Computed values

Crystal & Symmetry & System & Functional & Result & measured \\
\hline
triclinic KTeS$_3$ & P$\bar{1}$ & - & hybrid DFT (HSE06) & calculated band-gap energy 2.11 eV & - \\
RbAg2Br6 & C2/m & - & r²SCAN+rVV10 & interband ε$_2$ at 0.5 eV 2.4; interband ε$_2$ at 0.75 eV 0.44; interband ε$_2$ at 1 eV 1.2; interband ε$_2$ at 1.25 eV 1.3; interband ε$_2$ at 1.5 eV 3.2; interband ε$_2$ at 2 eV 1.3 & - \\
AgMgVCl6 & P-31c & - & r²SCAN+U & heat of formation -1.51 eV atom⁻¹ & - \\
monoclinic CuAuSe$_4$ & P2$_1$/m & - & DFT (r2SCAN) & K/μ 1.65; compressional wave velocity 3.16 km/s; transverse speed of sound 1.83 km/s; v$_m$ 2.04 km/s; θ$_D$ 214 K; minimal lattice thermal conductivity (k$_{min}$) 0.48 W/mK & - \\
rhombohedral Ca$_3$Ag$_8$Zn & R3m & - & DFT (r2SCAN) & shortest Ag–Ag bond length 2.79 Å; minimum silver–zinc bond distance d$_{min}$ 2.97 Å; minimum calcium–silver bond distance d$_{min}$ 3.13 Å & - \\
rhombohedral PdHf$_3$S$_6$ & R$\bar{3}$ & - & hybrid DFT (HSE06) & calculated direct band gap 0.10 eV; calculated band gap in the presence of spin-orbit coupling 0.09 eV; calculated min. direct gap (incl. SOC) 0.09 eV & - \\
rhombohedral CdTe & R$\bar{3}$m & - & r²SCAN+rVV10 & heat of formation -0.40 eV atom⁻¹ & CdTe (F-43m): formation enthalpy = -92.5 kJ/mol (single crystal, 298 K) \\
tetragonal MgHf$_4$Zr$_5$ & P4/mmm & - & DFT (r2SCAN) & average partial charge on magnesium by Bader partitioning 0.96 e; average partial charge on hafnium by Bader partitioning -0.24 e; average partial charge on zirconium by Bader partitioning 0.00 e & - \\
Nb2CrMn3 & R-3m & - & DFT (r2SCAN) & ⟨μ$_{spin}$(Cr)⟩ including induced moments 1.34 μB; ⟨μ$_{spin}$(Mn)⟩ including induced moments 1.99 μB & - \\
tetragonal TaNi$_9$Al$_2$ & P4/mmm & - & DFT (r2SCAN) & Ta 5d projected DOS at the Fermi level (states/eV per Ta atom) 0.099; Ni 3d projected DOS at the Fermi level (states/eV per Ni atom) 0.55; Al 3p projected DOS at the Fermi level (states/eV per Al atom) 0.088 & - \\
monoclinic RbHgSbSe$_3$ & P2$_1$/c & Mössbauer hyperfine parameters of 121Sb & r²SCAN+rVV10 & δ$_{IS}$ (Sb, rel. to InSb) -5.20 mm/s; quadrupole coupling eQV_zz at the Sb site 7.88 mm/s; V$_{zz}$ at the Sb nucleus -18.0 ×10²¹ V/m²; Sb-site field-gradient asymmetry parameter 0.18 & - \\
orthorhombic La$_6$ZnGe$_2$ & Immm & - & DFT (r2SCAN) & N(E$_F$) 0.84 per eV per atom & - \\
orthorhombic Ca$_6$Rh$_2$Ag & Immm & - & DFT (r2SCAN) & N(E$_F$) 0.50 per eV per atom & - \\
hexagonal SrGa$_2$As$_2$ & P6$_3$/mmc & - & DFT (r2SCAN) & ΔE(VB1–VB2) 1.14 eV & - \\
orthorhombic RhSe$_2$ & Pnma & - & DFT (r2SCAN) & K/μ 2.13; compressional wave velocity 4.75 km/s; transverse speed of sound 2.55 km/s; v$_m$ 2.85 km/s; θ$_D$ 315 K; minimal lattice thermal conductivity (k$_{min}$) 0.75 W/mK & - \\
monoclinic Cs$_3$Y$_2$ScS$_6$ & C2/m & - & r²SCAN+rVV10 & heat of formation -2.12 eV atom⁻¹ & - \\
orthorhombic C$_5$H$_4$N$_6$O$_4$ & Pca2$_1$ & - & r²SCAN+rVV10 & average partial charge on carbon by Bader partitioning 0.83 e; average partial charge on hydrogen by Bader partitioning 0.21 e; average partial charge on oxygen by Bader partitioning -0.51 e; average partial charge on nitrogen by Bader partitioning -0.49 e & - \\
monoclinic Zr$_2$Ta$_3$Si$_4$ & P2$_1$/c & - & DFT (r2SCAN) & real relative permittivity (n² − k²) at 633 nm 0.35; ε$_2$ at 633 nm 19 & - \\
monoclinic MnFe$_6$Al$_3$ & P2$_1$/m & - & DFT (r2SCAN) & site-resolved magnetic moment (Mn) 3.26 μB & - \\
Nb2RhSi2 & P4/mbm & - & DFT (r2SCAN) & interband ε$_2$ at 0.5 eV 42; interband ε$_2$ at 0.75 eV 48; interband ε$_2$ at 1 eV 30; interband ε$_2$ at 1.25 eV 33; interband ε$_2$ at 1.5 eV 28; interband ε$_2$ at 2 eV 26 & - \\
orthorhombic LaAuAl & Imm2 & - & DFT (r2SCAN) & lightness in the CIE L*a*b* color space 77; CIELAB a* -1; b* (CIELAB color) -1; CIELAB chroma C* 1 & - \\
orthorhombic Ca$_3$Mg$_2$Ga & Cmmm & - & DFT (r2SCAN) & N(E$_F$) 0.61 per eV per atom & - \\
monoclinic Mg$_3$MnSe$_4$ & P2/c & - & DFT (r2SCAN) & magnetic moment 0.00 Bohr magnetons per atom & - \\
orthorhombic SrIn$_2$NpF$_8$ & Pmmm & - & r²SCAN+U & n(Np 5f) per atom summed over filled states 3.6; occupied Np 5f band centre relative to the VBM -2.12 eV; n(F 2p) per atom summed over filled states 5.6; occupied F 2p band centre relative to the VBM -4.61 eV & - \\
monoclinic Tl$_3$GdP$_2$S$_8$ & P2$_1$ & - & r²SCAN+rVV10 & calculated band-gap energy 2.10 eV & - \\
α-NbO$_2$ & I4$_1$/a & - & DFT (r2SCAN) & stiffness matrix element C$_{16}$ -0.3 GPa & - \\
monoclinic Y$_2$Cl$_3$ & C2/m & - & r²SCAN+rVV10 & electron effective mass along [010] 0.97 m0; effective mass of electrons at an angle of 7° to the crystallographic c axis 1.5 m0; electron effective mass at 7° from the normal to the bc plane 5.4 m0 & - \\
YPt2ZnGa & I-4m2 & - & DFT (r2SCAN) & Y 4d projected DOS at the Fermi level (states/eV per Y atom) 0.63; Pt 5d projected DOS at the Fermi level (states/eV per Pt atom) 0.23; Zn 3d projected DOS at the Fermi level (states/eV per Zn atom) 0.010; Ga 4s projected DOS at the Fermi level (states/eV per Ga atom) 0.091; Ga 4p projected DOS at the Fermi level (states/eV per Ga atom) 0.45 & - \\
triclinic ordered Ti$_2$Ta$_{0.5}$Nb$_{0.5}$ & P$\bar{1}$ & - & DFT (r2SCAN) & n(Ti 3d) per atom summed over filled states 2.9; band center ε_3d − E$_F$ of occupied Ti states -1.19 eV; n(Ta 5d) per atom summed over filled states 4.2; band center ε_5d − E$_F$ of occupied Ta states -1.59 eV; n(Nb 4d) per atom summed over filled states 4.5; band center ε_4d − E$_F$ of occupied Nb states -1.52 eV & - \\
orthorhombic Nd$_2$Ir$_3$Ge$_5$ & Ibam & - & DFT (r2SCAN) & R(450 nm) 43 %; R(550 nm) 42 %; R(633 nm) 44 %; R(650 nm) 44 % & - \\
tetragonal LaNiPtGa$_2$ & P4/nmm & - & DFT (r2SCAN) & interband ε$_2$ at 3 eV 11; interband ε$_2$ at 5 eV 8.1 & - \\
TiRhZn2 & F-43m & - & DFT (r2SCAN) & volume per atom 14.2 Å3/atom & - \\